- NiSbO2 [C2221], neutral missing Sb atom (v(Sb)), supercell size: 32 atoms: r²SCAN+rVV10 (remark: doubtful: the average over energy may be far from the value at the Fermi level itself, and can even change the other way) electronic density of states near the Fermi level (within about 0.4 eV) 0.120 states/eV per atom, spin polarization near the Fermi level -92.64 %
- Cu3PdBa2Sb4 [C222]: HSEsol (remark: doubtful) electronic density of states near the Fermi level (within about 0.4 eV) 0.309 states/eV per atom
- VMo3S7Te [Pm], Sb-for-S substitution (Sb(S)) (site 7 of 7), 1/14 substitution: DFT (LDA) electronic density of states near the Fermi level (within about 0.4 eV) 0.367 states/eV per atom
- Pt9RuMg2 [P4/mmm], Ir-for-Pt substitution (Ir(Pt)) (site 3 of 4), 1/18 substitution: r²SCAN+SOC electronic density of states near the Fermi level (within about 0.4 eV) 0.874 states/eV per atom
- HfZr2CN2 [I4/mmm], P substituting for C, 1 in 5: DFT-HSE06 electronic density of states near the Fermi level (within about 0.4 eV) 0.239 states/eV per atom
- GaAg2PdY4 [R-3m]: DFT (LDA) electronic density of states near the Fermi level (within about 0.4 eV) 0.704 states/eV per atom
- Nb3Te4 [P63/m], Na substituting for Nb, 1 in 18: DFT-HSE06 electronic density of states near the Fermi level (within about 0.4 eV) 0.208 states/eV per atom
- GaIr4Y2Ge3 [P-4m2]: r²SCAN+SOC electronic density of states near the Fermi level (within about 0.4 eV) 0.474 states/eV per atom
- Sc3GaCN [P-3m1]: BEEF-vdW electronic density of states near the Fermi level (within about 0.4 eV) 0.605 states/eV per atom
- BiZr2O2 [I4/mmm], neutral missing Bi atom (v(Bi)), supercell size: 25 atoms: WC electronic density of states near the Fermi level (within about 0.4 eV) 0.465 states/eV per atom
- Mn2CrSi [P4/mmm]: optB86b-vdW electronic density of states near the Fermi level (within about 0.4 eV) 0.784 states/eV per atom
- Ni2ZrSb [P63/mmc]: DFT (LDA) electronic density of states near the Fermi level (within about 0.4 eV) 0.628 states/eV per atom
- ZnV4C2S [P-6m2]: AM05 electronic density of states near the Fermi level (within about 0.4 eV) 0.619 states/eV per atom
- Ba4In2O [P21/m], B substituting for O, 1 in 4: optPBE-vdW electronic density of states near the Fermi level (within about 0.4 eV) 0.824 states/eV per atom
- AuPdTi6 [Pm-3]: optB88-vdW electronic density of states near the Fermi level (within about 0.4 eV) 1.250 states/eV per atom
- Al3Zn2La2 [P21/m], neutral missing Zn atom (v(Zn)), supercell size: 28 atoms: r²SCAN+SOC electronic density of states near the Fermi level (within about 0.4 eV) 0.630 states/eV per atom
- Ni4Cu4Ru [I4/mmm]: DFT-PBEsol electronic density of states near the Fermi level (within about 0.4 eV) 1.141 states/eV per atom, spin polarization near the Fermi level -34.74 %, G_Hill 77.76 GPa, VRH-averaged elastic modulus E 207.3 GPa, single-crystal elastic constant C11 340.6 GPa, single-crystal elastic constant C12 110.2 GPa
- Al6Rh5Ir [C2/m], Ge-for-Al substitution (Ge(Al)) (next to 2 Ir and 6 Rh), 1/18 substitution: BEEF-vdW electronic density of states near the Fermi level (within about 0.4 eV) 0.397 states/eV per atom
- AlGa2InIrCa [Pmma], Sr-for-Ca substitution (Sr(Ca)), 1/4 substitution: DFT-HSE06 electronic density of states near the Fermi level (within about 0.4 eV) 0.227 states/eV per atom
- Sc8C2O [C2/m], neutral H at an interstitial site (H(i)), supercell size: 33 atoms: DFT-HSE06 electronic density of states near the Fermi level (within about 0.4 eV) 0.760 states/eV per atom
- Al2LaC2 [P-3m1]: DFT-PBEsol electronic density of states near the Fermi level (within about 0.4 eV) 0.240 states/eV per atom
- ordered TiMoSe0.5Te3.5 [P3m1]: rVV10 electronic density of states near the Fermi level (within about 0.4 eV) 0.445 states/eV per atom
- D022 InPd3, W-for-In substitution (W(In)), 1/8 substitution: DFT-HSE06 electronic density of states near the Fermi level (within about 0.4 eV) 0.312 states/eV per atom
- epsilon-Ti2N [P42/mnm], Cd-for-Ti substitution (Cd(Ti)), 1/16 substitution: DFT-r2SCAN electronic density of states near the Fermi level (within about 0.4 eV) 0.530 states/eV per atom